Computed values

| compound | symmetry | case | method | electron work function [eV] |
|---|---|---|---|---|
| cubic HoH2 | Fm-3m, no. 225 | (111) face, H-terminated, with Ho beneath | r²SCAN | 2.87 |
| orthorhombic ZnAuCa2 | Amm2, no. 38 | (011) face, Ca-terminated, with Zn beneath | r²SCAN | 2.54 |